Computed values

Compound & Symmetry & Case & Method & Result \\
\hline
Sr2NiTeO6 & Immm & spins parallel & hybrid DFT (HSE06) & magnetic moment per atom 0.20 μB/atom \\
As4 Mg1 Ni6 & No. 187 & - & BEEF-vdW & V/N 13.9 Å³/atom \\
Lu3C2 & P-3m1 & - & DFT (r2SCAN) & elastic constant C33 82.69 GPa; elastic constant C44 12.90 GPa; ν (Hill average) 0.260 \\
Co7 Ni2 & No. 162 & - & v2-sregTM & magnetic moment per atom 1.48 μB/atom \\
Ba2 Hf1 O9 Sr1 Zr2 & No. 164 & - & hybrid DFT (HSE06) & V/N 14.4 Å³/atom \\
Mn1 S1 & No. 136 & at 5 GPa & DFT (r2SCAN) & average electron effective mass 1.53 mₑ \\
Pd1 Sb2 Y1 & No. 129 & - & DFT (PBEsol) & V/N 22.6 Å³/atom \\
Hf1 Pt1 S6 Sn1 & No. 163 & - & r2SCAN+rVV10 & theoretical density 5.724 g/cm3; mean distance to the closest neighbouring atom 2.442 Å; a-axis length 6.204 Å; c lattice constant 11.92 Å \\
Ga1 Hg1 Zr2 & No. 123 & - & DFT (r2SCAN) & mean density of states in a window of roughly ±0.2 eV centred on EF 0.700 states/eV per atom; ⟨vF⟩ 4.310 10⁵ m/s \\
Ba1 La1 P2 Pd2 & No. 164 & - & DFT (r2SCAN) & mean density of states in a window of roughly ±0.2 eV centred on EF 0.244 states/eV per atom \\
As1 K1 Li1 Tl1 & No. 160 & - & hybrid DFT (HSE06) & theoretical energy band gap 1.07 eV \\
I1 Sb1 Se1 & No. 62 & (001)-plane biaxial strain: +1.5% & r2SCAN+D3(BJ) & maximum distance from Se to its first-shell neighbors 2.819 Å; lattice strain perpendicular to the (001) planes -1.296 % \\